Formula & Space group & Case & Functional & Remark & Result \\
\hline
gaseous SiH2Cl & - & name: chlorosilyl radical & ωB97M-V without VV10//ωB97X-D3(BJ) & - & μ 1.15 D \\
the aqueous cleavage of the Si-C bond of SiF3-CH3 (a cluster model of a low-k organosilicate) by HF & - & 1 further explicit water, etchant at 1 mol/L, associative path & PBE0-D3(BJ)/SMD//B3LYP-D4 & this method missed its lab check & largest free energy barrier at 25 °C measured from the reactants or any preceding minimum 143.1 kJ/mol; log10 of the per-bond transition state theory rate in s⁻¹ at 25 °C in 1 M etchant -12.3 \\
elementary step Al(CH$_3$)$_2$Cl* → Al(CH$_3$)$_2$* + Cl* at the Al/Co-terminated (110) surface of CoAl & - & - & harmonic transition-state theory on optB88-vdW//rev-vdW-DF2 & the same calculation in rev-vdW-DF2 missed its lab check on barriers; it probably has a faster way to split; no saddle was found on the path & log10(k$_{rev}$/s⁻¹) at 300 °C, per site at unit coverages 11.3; log₁₀ of the surface reaction probability per collision from the gas phase at 300 °C 0.0 \\
gallium(III) arsenide & - & Li$_{i}$ diffusion, path: the lowest for long-range travel, charge +1 & r2SCAN & - & migration barrier E$_m$ 0.52 eV \\
dried amorphous SiO2, with strained, exposed Si and 1.4 free OH per nm² & - & C atom (bonded to 3 H and C) of intact adsorbed butanal, coverage 0.69 per nm² & r2SCAN ΔSCF on r2SCAN+rVV10 geometries & not checked against measurements; one small patch, and a learned potential made the glass; the surface is metastable, as it has a lower form; at best metastable, as a reacted form is lower & core-level C 1s binding-energy shift (relative to C bonded to 3 H and C in gaseous butanal) 0.37 eV; initial-state part of the C 1s shift (relative to C bonded to 3 H and C in gaseous butanal) 1.14 eV; final-state (screening) part of the C 1s shift (relative to C bonded to 3 H and C in gaseous butanal) -0.77 eV \\
the aqueous cleavage of the Si-O bond of Si(CH3)2(OH)-OH (a cluster model of a low-k organosilicate) by HF2⁻ & - & 3 further explicit waters, etchant at 1 mol/L, associative path & ωB97M-V/C-PCM//B3LYP-D4 & this method missed its lab check & reactant-complex free energy at 25 °C, referenced to the free reactants 15.4 kJ/mol; G(TS1) − G(separated reactants) for Si–F bond formation with H transfer at 25 °C 71.6 kJ/mol; ΔG of the adduct intermediate with respect to the separate reactants at 25 °C 47.3 kJ/mol; free energy of the second transition state (Si–O bond breaking) relative to the isolated reactants at 25 °C 49.3 kJ/mol; free energy of the product complex with respect to the isolated reactants at 25 °C 10.7 kJ/mol \\
oxidative attack of H$_2$O$_2$ on the Ge–Si bond of the GeH(GeH$_3$)(SiH$_3$)–SiH$_3$ cluster model of SiGe in water & - & 3 additional explicit water molecules, 1 M etchant, single-step oxidation, alternative to the lowest pathway found & PBE0-D3(BJ)/SMD//B3LYP-D4 & this method missed its lab check; ωB97M-V's barriers for Ge and SiGe are far above those from measured etch rates & largest free energy barrier at 25 °C measured from the reactants or any preceding minimum 119.6 kJ/mol \\
Si$_{0.5}$Ge$_{0.5}$(100)(2×1) with one F per dimer atom & - & etch step (*Ge)2GeF2 + HF(g) → (*Ge)GeF3 + *GeH (HF breaking the Ge-Ge back bond; once the site has reacted with 1 F2), 1.22 nm^2 surface supercell & r2SCAN+rVV10 & this method missed its lab check on barriers; one random arrangement of the alloy & intrinsic barrier from the adsorbed state 1.85 eV; TS energy relative to separated reactants 1.29 eV; reverse barrier 1.40 eV \\
cobalt diphosphide & P2$_1$/c & - & rev-vdW-DF2 & - & phonon cutoff frequency ν$_{max}$, excluding LO–TO splitting 481 cm-1; zero-point vibrational energy 0.059 eV atom⁻¹; vibrational entropy S$_{vib}$(298 K), per mol f.u. 54.6 J/(mol K) \\
gaseous di-sec-butylamine (HNsBu2) & - & C atom (bonded to 3 H and C; the highest in binding energy of 3 such), single molecule in vacuum & RPBE ΔSCF on r2SCAN+rVV10 geometries & - & C 1s core-electron binding energy (CEBE) relative to vacuum after calibration to a single measured line 290.48 eV; XPS chemical shift of C 1s vs. C bonded to 4 H in CH$_4$(g) -0.36 eV \\
the reaction SiBr2I* → SiBr2* + I* on Si-terminated C54-TiSi2(111) & - & - & harmonic transition-state theory on optB88-vdW//rev-vdW-DF2 & the same calculation in rev-vdW-DF2 missed its lab check on barriers & log10 k$_f$(200 °C) in s⁻¹ 11.6; log10 k$_f$(300 °C) in s⁻¹ 11.7; log10 k$_f$(400 °C) in s⁻¹ 11.8; log10(k$_{rev}$/s⁻¹) at 300 °C, per site at unit coverages 10.3 \\
an extra Mo atom in organosilicate glass (SiCOH) with two methyl groups to three Si & - & Fermi level at mid-gap & r2SCAN & not checked against measurements; the glass is a bond-switching model; a higher charge may be more stable & lowest-energy charge state 1 e \\
suspended 2-cation-layer-thick membrane cut parallel to the (101) plane of polar orthorhombic HfO$_2$ (Pmn2_1) & - & indexed using lattice constants 3.4 × 5.1 × 3.8 Å, uncoated, each face named for its polarity prior to relaxation & one-shot HSE06 on r2SCAN+rVV10 orbitals and geometries & not checked against measurements; the film left that phase as it relaxed, and what it became depends on the search; the k-mesh can miss a band edge & ionization potential (IP) on the positive-polarization side 8.37 eV; ionization potential (IP) of the negative polar face 8.37 eV; electron affinity of the positive polar surface 2.34 eV; electron affinity (EA) on the face with negative polarisation charge 2.34 eV; theoretical band gap (counting any surface states) 6.03 eV \\
β-Si3N4 & P63/m & Zn on Si's site, charge -1, spin 1/2, about Cs symmetry, nucleus: Si with 4 N at 1.65 to 1.77 Å, 3.5 Å from the atom with the most spin, mean of 2 alike & PBEsol on HSE06 geometries & the isotropic part lacks core polarization & Fermi-contact hyperfine coupling a for silicon-29 3.52 MHz; ²⁹Si anisotropic hyperfine parameter b (with A∥ = a + 2b) -0.33 MHz \\
a-In–Ga–Zn–O with cation ratio In:Ga:Zn = 2:1:1 & - & Ga atom (bonded to 4 O; 3.15 Å from the defect) at an O vacancy (charge 0; the missing O was bonded to 1 In, 1 Ga and 1 Zn; nearest metals Ga at 1.5 Å, In at 1.7 Å, Zn at 2.0 Å, Ga at 3.1 Å and Zn at 3.5 Å) & r2SCAN & such values missed their lab check; a learned potential made the glass & C_Q (e²qQ/h) of ⁷¹Ga -16.3 MHz; η$_Q$ 0.49 \\
alpha-aluminum oxide & - & interstitial Ru atom, M$_{tot}$ = 1 μ_B at q = +1, M$_{tot}$ = 2 μ_B at q = 0 & DD-r2SCAN & the spin is unsure; such barriers missed their lab check, and real ones can be far lower & height of the crossing point above the initial-state minimum in the configuration coordinate diagram, electron capture at q = +1 0.20 eV; electron capture barrier from Marcus theory (initial charge state +1) 0.22 eV \\
monoclinic ZrO2 & P21/c & interstitial Pt & r2SCAN with HSE06 band edges & a lower state may be missing; spin-orbit coupling matters here, and is left out; less sure for a partly filled d or f shell; an unsure finite-size correction; the host's gap may be too narrow & triple donor level (3+/2+) above E$_v$ 0.79 eV; triple donor level (3+/2+) below E$_c$ 4.42 eV \\
Rh & Fm-3m & in tension along [110], other stresses relaxed & r2SCAN & - & interatomic distance for the most elongated Rh–Rh neighbor pair under 0% tensile strain 2.687 Å; interatomic distance for the most elongated Rh–Rh neighbor pair under 1% tensile strain 2.714 Å; interatomic distance for the most elongated Rh–Rh neighbor pair under 2.5% tensile strain 2.754 Å; interatomic distance for the most elongated Rh–Rh neighbor pair under 5% tensile strain 2.822 Å; interatomic distance for the most elongated Rh–Rh neighbor pair under 7.5% tensile strain 2.889 Å; interatomic distance for the most elongated Rh–Rh neighbor pair under 8.8% tensile strain 2.922 Å \\
isolated Li atom dissolved interstitially in an amorphous Si-rich SiN:H dielectric (H atomic fraction 13%) & - & total cell charge +1, mean over cells of the lowest-energy site & r2SCAN & this method missed its lab check; the glass is a bond-switching model & nearest-neighbor distance of Li 2.02 Å \\
a-Ga-Zn-O (cation ratio Ga:Zn = 2:1) & - & Ga atom (bonded to 4 O at 1.80 to 2.00 Å), quenched structure 2, no defects & HSE06 on r2SCAN geometries & such values missed their lab check; a learned potential made the glass & C_Q (e²qQ/h) of ⁷¹Ga 24.1 MHz \\
bare Ir(111) & - & inhibitor layer of aniline (bound by aniline → aniline*), 1.59 nm² cell, 0.6 molecules per nm² & transition-state theory on optB88-vdW//r2SCAN+rVV10 & r2SCAN+rVV10 missed its lab check on layers' densities and losses & base-10 logarithm of the rate constant for desorption of the intact molecule in s⁻¹ at 150 °C -5.3; base-10 logarithm of the rate constant for desorption of the intact molecule in s⁻¹ at 250 °C -0.4; base-10 logarithm of the rate constant for desorption of the intact molecule in s⁻¹ at 350 °C 3.0; base-10 logarithm of the rate constant for desorption of the intact molecule in s⁻¹ at 450 °C 5.4 \\
InGaZnO$_4$ with an amorphous structure & - & O atom (bonded to 1 In, 1 Ga and 1 Zn; to 2 In, 1 Ga and 1 Zn without the defect; 2.34 Å from the defect) at an O vacancy holding one H (charge +1; as H on metal; the missing O was bonded to 1 In, 1 Ga and 2 Zn; nearest metals Ga at 1.9 Å, In at 2.3 Å, Zn at 2.6 Å, Zn at 3.1 Å and In at 3.6 Å) & LAK on r2SCAN geometries & such values missed their lab check; a learned potential made the glass; includes a lasting rearrangement of the glass & nuclear quadrupole coupling constant C_Q of ¹⁷O 5.32 MHz \\
near-interfacial V_O in an amorphous Al$_2$O$_3$/InGaZn$_4$O$_7$ bilayer, both layers amorphous & - & distance to interface 2 = 3.0 Å, in a-Al$_2$O$_3$, Al coordination number 3 & HSE06 & one site in one model; one charge is only metastable; this method missed its lab check & defect level (+1/0) above E$_V$ of a-InGaZn$_4$O$_7$ 2.53 eV; thermodynamic transition level (+1/0), energy below the conduction band minimum of amorphous InGaZn$_4$O$_7$ -0.06 eV; defect level (+1/0) above E$_V$ of a-Al$_2$O$_3$ 2.47 eV; thermodynamic transition level (+1/0), energy below the conduction band minimum of amorphous Al$_2$O$_3$ 2.97 eV \\
indium(III) phosphide & - & substitutional Ta on the In site, q = +2, defect density 1×10²⁰ cm⁻³, without phonon-carrier scattering & PBEsol (partly with r2SCAN force constants) + T-matrix and Boltzmann transport & the same calculation in r2SCAN missed its lab check on dopants that give free carriers; the defect's scattering is probably a little low; from a small supercell, whose images affect the defect strongly & mean phonon-defect scattering rate τ⁻¹ at 0.5 THz from the force-constant perturbation V$_K$ alone 0.079 ns⁻¹; mean phonon-defect scattering rate τ⁻¹ at 1 THz from the force-constant perturbation V$_K$ alone 2.9 ns⁻¹; mean phonon-defect scattering rate τ⁻¹ at 1.5 THz from the force-constant perturbation V$_K$ alone 42 ns⁻¹; mean phonon-defect scattering rate τ⁻¹ at 2 THz from the force-constant perturbation V$_K$ alone 67 ns⁻¹; mean phonon-defect scattering rate τ⁻¹ at 3 THz from the force-constant perturbation V$_K$ alone 29 ns⁻¹ \\